DFT results

compound	space group	case	theory	theoretical smallest direct gap [eV]
calcite-type InBO₃	-	-1.5% biaxial strain in the (0001) plane	GW (G₀W₀@PBE)	5.489
TiSn₂S₄Se₂	P3m1, no. 156	+4.5% shear strain between [1-100] and [0001]	r2SCAN+D3(BJ)	0.538